Simulation summary

gas-phase protolysis Ir(acac)(cod) + HCl → Ir(cod)Cl + Hacac, Hacac: acetylacetone (enol), acac: acetylacetonate, cod: 1,5-cyclooctadiene
functional: PBE0-D3(BJ)//ωB97X-D3(BJ)
remark: the same calculation in ωB97M-V missed its lab check on activation energies; the saddle lies below the separated products
Δ‡H at 298 K (singlet PES, referenced to separated reactants): 26.9 kJ/mol

aqueous cleavage of the Ge-O bond of Ge(GeH3)3-OH (a cluster model of germanium) by F⁻, 3 additional explicit water molecules, 1 M etchant, associative mechanism
functional: ωB97M-V/SMD//B3LYP-D4
remark: this method missed its lab check; the change with temperature is unreliable
Gibbs free energy barrier at 80 °C (largest rise from the reactants or any preceding minimum): 86.2 kJ/mol
log10(k_Eyring/s⁻¹) per bond at 80 °C with 1 mol/L etchant: 0.1

B1 MgO, Ga at the Mg position
functional: r2SCAN
QTAIM charge of the Ga atom with the defect in the +1 charge state: 1.94 e

O(2×2)/Ru(0001) surface with hcp-site O at 1/4 ML coverage, Si atom (bonded to C and 3 Cl) of intact adsorbed Si(nPr)Cl3, surface coverage 0.99 nm⁻²
functional: RPBE ΔSCF on r²SCAN+rVV10 geometries
remark: not checked against measurements; at best metastable, as a reacted form is lower
core-level Si 2p3/2 binding-energy shift (relative to Si bonded to C and 3 Cl in gaseous Si(nPr)Cl3, after adding the adsorbate-free surface's work function): -1.08 eV

Al3Sc (Pm-3m, No. 221), unsupported (111) film with a thickness of 1.18 nm, made, 5 layers of atoms, upper face decorated with ordered fluorine adatoms at an areal density of 3.5 nm⁻²
functional: r2SCAN
DOS(EF) normalised by the number of atoms in the conductor: 0.419 states/(eV atom)

splitting of surface-bound HI into adsorbed hydrogen and iodine atoms on Mo(111)
functional: rev-vdW-DF2
length of the breaking I-H bond in the transition state: 1.80 Å
imaginary frequency of the transition state (magnitude, rigid slab): 525 1/cm
net Bader charge of the adsorbate at the transition state: -0.20 e
ZPE correction to the forward barrier: -0.05 eV

a Si dangling bond (backed by three O) near the interface of SiO2 on the polar faces of 4H-SiC, 4.6 Å into the amorphous SiO2 from interface 1, the Si face, (0001), of 4H-SiC against SiO2, total charge 0, reaction: Si• + NH3 → Si-NH2 + H
functional: r²SCAN+rVV10 + transition-state theory with a kT/h prefactor
remark: one path at one site in one model; the bonds that change differ from those named; not checked against measurements
zero-point-corrected log10 of the reverse reaction rate in s⁻¹ at 125 °C: 7.3
zero-point-corrected log10 of the reverse reaction rate in s⁻¹ at 400 °C: 9.8

amorphous SiO2 with 4.1 OH per nm², reaction O-H* + Si2H6 → O-SiH3* + SiH4 (first ligand exchange), 1.45 nm² cell
functional: r²SCAN+rVV10
remark: one patch of a glass that a learned potential made
ZPE correction to the activation barrier, relative to the adsorbed state: -0.06 eV
zero-point energy correction to the transition-state energy relative to the separated reactants: -0.03 eV
zero-point energy correction to the adsorption energy before reaction: 0.03 eV
difference in zero-point energy between the separated products and the separated reactants (products minus reactants): -0.04 eV

reaction Ni(iPr-amd)* → Ni(CH3CH(CH3)NC(CH2)NCH(CH3)CH3)* + H* on Ni/Si-terminated NiSi(111), iPr-amd: N,N'-diisopropylacetamidinate
functional: harmonic transition-state theory on RPBE//rev-vdW-DF2
log10 of the forward rate constant in s⁻¹ at 200 °C: -9.2
log10 of the forward rate constant in s⁻¹ at 300 °C: -5.5
log10 of the forward rate constant in s⁻¹ at 400 °C: -2.9
common logarithm of the rate constant of the back reaction in s⁻¹ per site, at 300 °C and unit coverages: -2.9

layered hexagonal (held flat) GaN with Nd on 16.7% of the cation sites, stress-free, one quasi-random Ga40Nd8N48 cell
functional: LDA
remark: not checked against measurements
relative energy (wurtzite phase = 0): 382.1 meV per formula unit

conversion of W(C6H6)2(g) + 2 SiHCl3(g) + 2 H2(g) into WSi2(s) + 2 C6H6(g) + 6 HCl(g)
functional: ωB97M-V with measured sublimation enthalpies and rev-vdW-DF2's formation energy of the solid
remark: this method missed its lab check
ΔrH(298 K): 0.75 eV

Si-H bond cleavage in Si(SiH3)(SnH3)(OH)-H (SiGeSn cluster model) by aqueous OH⁻, 3 additional explicit water molecules, 1 M etchant, associative mechanism
functional: r²SCAN-D4/SMD//B3LYP-D4
remark: this method missed its lab check; in ωB97M-V/SMD it lies below a neighboring minimum, so is no barrier from that side
Gibbs free energy change at 25 °C from the isolated reactants to the third transition state (transfer of hydrogen): 2.7 kJ/mol